Computed values

| compound | space group | case | functional | remark | result |
|---|---|---|---|---|---|
| amorphous phase of In-Ga-Zn-O with 3:1:2 cation stoichiometry | - | O atom (bonded to 1 In and 3 Zn; 3.78 Å from the defect) at an O vacancy (charge 0; the missing O was bonded to 2 In and 1 Ga; nearest metals In at 1.7 Å, In at 2.3 Å, Ga at 2.4 Å, Ga at 3.1 Å and Zn at 3.5 Å) | HSE06 on r2SCAN geometries | such values missed their lab check; a learned potential made the glass; it may ionize in a larger cell | quadrupole coupling C_Q of ¹⁷O 3.09 MHz |
| isolated system of one neutral gallium atom and one neutral barium atom | - | lowest state found, impact parameter b = 0, vs. E_cm | scalar-relativistic MP2 | not checked against measurements | distance of closest approach (at 1000 eV) 0.660 Å; distance of closest approach (at 3000 eV) 0.4676 Å |
| isolated system of one neutral vanadium atom and one neutral technetium atom | - | collision treated classically, repulsive wall only, lowest state found, as a function of relative translational energy | scalar-relativistic r2SCAN | not checked against measurements | momentum-transfer cross section (at 100 eV) 3.49 Å²; momentum-transfer cross section (at 300 eV) 2.32 Å²; momentum-transfer cross section (at 1000 eV) 1.34 Å²; momentum-transfer cross section (at 3000 eV) 0.688 Å² |
| α-Al₂O₃ | R-3c, #167 | Va(Al) defect, spin-1 center in the -1 charge state, symmetry close to C1 | PBEsol on HSE06 geometries | - | net spin on all the Al atoms -0.01 electrons; net spin on all the O atoms 2.01 electrons |
| cubic TaN | - | structure optimized with r2SCAN | PBEsol + Boltzmann transport with a constant relaxation time | the same calculation in r2SCAN missed its lab check on Hall coefficients for a constant mean free path; the lattice has imaginary phonons at 295 K in one or more functionals | ordinary weak-field Hall coefficient at 295 K (negative if electron-like) -0.557 ×10⁻¹⁰ m³/C |
| cubic BAs | F-43m | interstitial Cu, charge +1 | DFT-r2SCAN | - | distance from Cu to B (the 4 nearest B) 2.14 Å; stretching force constant between Cu and B (the 4 nearest B) 3.9 eV/Å²; distance from Cu to As (the 6 nearest As) 2.49 Å; stretching force constant between Cu and As (the 6 nearest As) 3.6 eV/Å² |
| N dangling bond (backed by two Si) with added H near the interface of nitrided SiO2 on Si(001) | - | in the amorphous SiO₂, 2.0 Å away from interface 2 | DFT-HSE06 | one site in one model; a lower structure may be missing; this method missed its lab check | passivation reaction energy (negative if exothermic) exchanging atoms with H2 molecules (Fermi level at mid-gap of Si) -2.11 eV |
| clean ruthenium (0001) surface | - | RuO4 adsorbed on a full inhibitor layer of 3-hexyne (bound by hexyne → C6H9* + ½ H2; 3.2 per nm²), less one molecule per cell,, 1.57 nm² supercell, gas pressure 10 Pa | transition-state theory on optB88-vdW//r2SCAN+rVV10 | not checked against measurements; with estimated vibrations | log10 of the equilibrium fractional coverage by the intact molecule, ignoring reactions (250 °C) 0.0 |